Simulation summary

Q: What does HSE06 give for Na4Al3Si3O12Cl (P-43n, #218)?
A: The calculated band gap is 6.51 eV.

Task: estimate the HSE06 result for HgNbO3 (C2/m, #12).
Answer: calculated band gap 3.61 eV

Task: estimate the HSE06 result for Tl2PdSiS4 (I4/mcm, #140).
Answer: calculated band gap 0.98 eV

Task: estimate the r2SCAN+rVV10 result for Lu3H4Br2 (P-3m1).
Answer: calculated band gap 0.00 eV

Q: What does an optimally tuned hybrid with spin-orbit coupling give for NaCuS (P63/mmc, #194)?
A: The calculated band gap is 1.95 eV.

Task: estimate the HSE06 result for NaBP2O7 (Aem2, #39).
Answer: calculated band gap 7.68 eV

Q: What does G0W0 with spin-orbit coupling give for Ag2ZrTeO6 (R-3, #148)?
A: The calculated band gap is 3.63 eV.

Task: estimate the HSE06 result for Zr2N2IBr (Pmm2).
Answer: calculated band gap 2.32 eV

Q: What does HSE06 give for NaYHgS3 (P21/m)?
A: The calculated band gap is 3.35 eV.

Task: estimate the r2SCAN+rVV10 result for CsTlRe2O8 (R-3, #148).
Answer: calculated band gap 4.13 eV

Q: What does r2SCAN+D4 give for Hf2Nb(SH)S5 (Cm, #8)?
A: The calculated band gap is 0.00 eV.

Q: What does HSE06 give for Sr2AsI (R-3m, #166)?
A: The calculated band gap is 2.10 eV.

Task: estimate the HSE06 result for CsBrF (I4/mmm, #139).
Answer: calculated band gap 3.85 eV

Task: estimate the HSE06 result for Ag3BiO3 (I41, #80).
Answer: calculated band gap 2.62 eV

Q: What does r2SCAN+U give for Mg2CoMoO6 (R3, #146)?
A: The calculated band gap is 2.00 eV.

Q: What does r2SCAN give for YMg2S3 (C2/m)?
A: The calculated band gap is 0.00 eV.